First-principles data

Boltzmann equation in PET-MAD, on a structure that the potential relaxed and DFT didn't run on hexagonal KCdAs (P6_3/mmc), temperature: 300 finished: κ_C/(κ_P + κ_C) at 300 K (phonon BTE, ML potential) = 3 %, Γ_4ph/Γ_total of heat-carrying modes (300 K, BTE, ML potential) = 15 %, phonon mean free path at 50% cumulative lattice thermal conductivity at 300 K (BTE, machine-learning potential) = 22.2 nm
r2SCAN meta-GGA run on CsBePO4 (F-43m) finished: r2SCAN high-frequency relative permittivity = 2.61
r2SCAN+rVV10 run on monoclinic NaAg2SbS3 (Cc) finished: density ρ = 4.69 g/cc, signed distance to the hull of all other phases (positive above) = 85 meV atom⁻¹, cohesive energy E_c = 3.21 eV per atom
r2SCAN+rVV10 run on TaV2O6 (P42/mnm) finished: density ρ = 6.68 g/cc, signed distance to the hull of all other phases (positive above) = 1 meV atom⁻¹, cohesive energy E_c = 6.81 eV per atom, density of states at the Fermi level = 0.33 per eV per atom
r2SCAN meta-GGA run on tetragonal Sr2MnVO6 (I4/mmm) finished: V/N = 11.5 Å³ per atom
r2SCAN+U run on trigonal Li3CrF6 (P-31c) (remark: the magnetic order is undecided) finished: largest site-resolved magnetic moment = 2.39 Bohr magnetons, μ_0M = 0.35 T, E(lowest non-FM order) − E(FM) = 0.0 meV per magnetic atom
r2SCAN meta-GGA run on orthorhombic ZrTi2O (Cmmm) finished: compression modulus = 152 GPa
r2SCAN+rVV10 run on hexagonal KBaPb6 (P-6m2), spin-paired calculation finished: calculated VBM–CBM gap = 0.00 eV
r2SCAN+D3 run on 1T-HfSe2 (P-3m1) finished: density ρ = 7.38 g/cc, signed distance to the hull of all other phases (positive above) = -213 meV atom⁻¹ [experiment: density 7.46 g/cm³]
r2SCAN+U run on orthorhombic Sr2FeNbO6 (Cmmm) finished: net magnetization = 0.00 μ_B/atom
r2SCAN meta-GGA run on hexagonal Mn3Sn2Ge (P6/mmm) finished: V/N = 18.0 Å³ per atom
DD-RSH-CAM with spin-orbit coupling run on cubic RbYMgF6 (F-43m) finished: calculated VBM–CBM gap = 13.80 eV
HSE06 hybrid DFT run on monoclinic NbBr4 (Cc) finished: calculated direct gap E_g^dir = 1.31 eV
PBEsol+DMFT at 600 K, paramagnetic run on MnCl2 (Pnnm), double counting: following, kelvin: 600 finished: calculated paramagnetic-phase band gap from dynamical mean-field theory = 5.0 eV, largest dynamically screened local magnetic moment along a single axis in the paramagnetic phase (DMFT) = 4.9 Bohr magnetons, maximum DMFT instantaneous local moment √⟨m_z²⟩ = 4.87 Bohr magnetons
r2SCAN meta-GGA run on orthorhombic VWB2 (Amm2) finished: elastic shear modulus = 233 GPa, Young modulus = 566 GPa
r2SCAN+rVV10 run on tetragonal ThNCl (P4/nmm) finished: V/N = 19.2 Å³ per atom